Calculated properties

Q: What does HSE06 give for Sn6SiGe3 in R3m (remark: doubtful: it includes the strain energy of another functional's geometry)?
A: The E_mix (ref. Sn3Ge2 and Sn3Si2, both R3m) is -0.101 meV per atom.

Q: What does PBEsol give for rhombohedral Sn6Si3Ge in R3m?
A: The E_mix (ref. Sn3Ge2 and Sn3Si2, both R3m) is 5.429 meV per atom.